Computed values

At the optB88-vdW//r2SCAN+rVV10 level, WOCl4 adsorbed on a full inhibitor layer of butanethiol (bound by BuSH → C4H9S* + ½ H2; 6.1 per nm²) on bare tungsten(110) (slab cell with a surface area of 1.48 nm²) (remark: not checked against measurements; the adsorbed precursor is ionized, so this holds only at about one per cell) shows an E_ads of the molecule (negative = bound) of -1.45 eV.
At the optB88-vdW//r2SCAN+rVV10 level, (ethylcyclopentadienyl)(pyrrolyl)ruthenium adsorbed on bare platinum(111) (slab cell with a surface area of 1.07 nm²) (remark: not checked against measurements; a lower, reacted state exists; its electronic state is in doubt) shows an E_ads of the molecule (negative = bound) of -2.10 eV.
At the rev-vdW-DF2//r2SCAN+rVV10 level, H2 adsorbed on a full inhibitor layer of butanoic acid (bound by nPrCOOH + OH* → C4H7O2* + H2O; 3.4 per nm²) on amorphous SiO₂ film surface with an areal OH density of 4.1/nm² (slab cell with a surface area of 1.45 nm²) (remark: r2SCAN+rVV10 missed its lab check on layers' densities and losses; one patch of a glass that a learned potential made; the slab has a lower form) shows an E_ads of the molecule (negative = bound) of -0.12 eV.
According to r2SCAN+rVV10, MoCl5 adsorbed on bare ruthenium(101̄0) (slab cell with a surface area of 0.92 nm²) (remark: r2SCAN+rVV10's magnetism here may be an artefact) has an E_ads of the molecule (negative = bound) of -7.35 eV.
According to optB88-vdW//r2SCAN+rVV10, tricarbonyl(trimethylenemethane)ruthenium adsorbed on a full inhibitor layer of aniline (bound by aniline + OH* → C6H6N* + H2O; 4.3 per nm²) on amorphous InGaZnO4 with 6.9 OH per nm² (1.16 nm² cell) (remark: not checked against measurements; one patch of a glass that a learned potential made; the slab has a lower form) has an E_ads of the molecule (negative = bound) of -0.73 eV.
According to ωB97M-V//r2SCAN+rVV10, MoO2Cl2 adsorbed on hydroxylated rutile SnO₂(110) surface, terminal OH density 4.7 nm⁻² and bridging OH density 4.7 nm⁻² (slab cell with a surface area of 1.29 nm²) (remark: not checked against measurements; sensitive to the slab's thickness) has an E_ads of the molecule (negative = bound) of -1.08 eV.
At the optB88-vdW//r2SCAN+rVV10 level, MoCl5 adsorbed on a full inhibitor layer of CF3C2H4SH (bound by CF3C2H4SH → C3H4SF3* + ½ H2; 5.6 per nm²) on bare (100) face of TiN (slab cell with a surface area of 1.78 nm²) (remark: not checked against measurements) shows an E_ads of the molecule (negative = bound) of -0.46 eV.
At the HSE06-D3(BJ)//r2SCAN+rVV10 level, HfCl4 adsorbed on a full inhibitor layer of 3-hexyne (bound by hexyne + H* → C6H11*; 2.7 per nm²) on a-WO₃ surface (4.1 OH nm⁻²) representing the native oxide of tungsten (slab cell with a surface area of 1.46 nm²) (remark: not checked against measurements; one patch of a glass that a learned potential made) shows an E_ads of the molecule (negative = bound) of -0.57 eV.
According to HSE06-D3(BJ)//r2SCAN+rVV10, HfCl4 adsorbed on a full inhibitor layer of aniline (bound by aniline + OH* → C6H6N* + H2O; 4.9 per nm²) on hydroxylated wurtzite ZnO(0001) (5.6 bridging OH/nm²) (slab cell with a surface area of 1.44 nm²) (remark: not checked against measurements; the polar slab has an unscreened field) has an E_ads of the molecule (negative = bound) of -0.54 eV.
At the r2SCAN+rVV10 level, HfCl4 adsorbed on a full inhibitor layer of aniline (bound by aniline → C6H6N* + H*; 2.7 per nm²), less one molecule per cell, on unpassivated a-Al₂O₃ slab without adsorbates (slab cell with a surface area of 1.11 nm²) (remark: not checked against measurements; one patch of a glass that a learned potential made) shows an E_ads of the molecule (negative = bound) of -1.81 eV.
According to r2SCAN+rVV10, tetraisopropoxohafnium adsorbed on clean c-TaN(100), distorted (slab cell with a surface area of 1.54 nm²) (remark: not checked against measurements; a structure isn't fully relaxed; the ideal slab's distortion is peculiar to this cell) has an E_ads of the molecule (negative = bound) of -4.91 eV.
At the optB88-vdW//r2SCAN+rVV10 level, bis(ethylcyclopentadienyl)ruthenium adsorbed on a full inhibitor layer of butyltrihydroxysilane (bound by Si(nBu)(OH)3 → SiC4H11O3* + ½ H2; 5.4 per nm²), less one molecule per cell, on bare Cu(111) (1.48 nm² cell) (remark: not checked against measurements; the reference layer relaxed to a lower form) shows an E_ads of the molecule (negative = bound) of -0.77 eV.